Simulation summary

At the r²SCAN level, Ca<sub>2</sub>YBiO<sub>6</sub> (calcium yttrium bismuth oxide) [P2<sub>1</sub>/c] shows a shear modulus μ of 70 GPa and a Young's modulus of elasticity of 179 GPa.
At the GGA-PBEsol level, intermetallic TiTa<sub>3</sub>Nb<sub>2</sub> [Cmmm] shows a shear modulus μ of 45 GPa and a Young's modulus of elasticity of 124 GPa.
According to GGA-PBEsol, V<sub>2</sub>GeN [P6<sub>3</sub>/mmc] has a shear modulus μ of 95 GPa and a Young's modulus of elasticity of 247 GPa.
At the r²SCAN level, intermetallic Ru<sub>3</sub>PdAl<sub>4</sub> [Pmmm] shows a shear modulus μ of 118 GPa and a Young's modulus of elasticity of 297 GPa.
At the r²SCAN level, Zr<sub>2</sub>GaSb<sub>3</sub> (zirconium gallium antimonide) [P-4m2] shows a shear modulus μ of 67 GPa and a Young's modulus of elasticity of 164 GPa.
At the r²SCAN level, LiZr<sub>2</sub>N<sub>3</sub> (lithium zirconium nitride) [Immm] shows a shear modulus μ of 123 GPa and a Young's modulus of elasticity of 303 GPa.
According to r²SCAN, GaTi<sub>8</sub>N<sub>4</sub> (gallium titanium nitride) [I4/m] has a shear modulus μ of 74 GPa and a Young's modulus of elasticity of 196 GPa.
According to r²SCAN, SrCa(CO3)2 [P21/m] has a shear modulus μ of 34 GPa and a Young's modulus of elasticity of 88 GPa.
According to r²SCAN, Ti<sub>2</sub>Ge<sub>3</sub> (titanium germanide) [Cmce] has a shear modulus μ of 60 GPa and a Young's modulus of elasticity of 153 GPa.
According to r²SCAN+rVV10, intermetallic La<sub>7</sub>Ir<sub>5</sub> [C2/m] has a shear modulus μ of 16 GPa and a Young's modulus of elasticity of 42 GPa.
At the r²SCAN+rVV10 level, Nb<sub>2</sub>MoO<sub>6</sub> (niobium molybdenum oxide) [P-31m] shows a shear modulus μ of 91 GPa and a Young's modulus of elasticity of 236 GPa.
At the r²SCAN level, intermetallic Ag<sub>2</sub>Zn<sub>3</sub> [C2/m] shows a shear modulus μ of 26 GPa and a Young's modulus of elasticity of 73 GPa.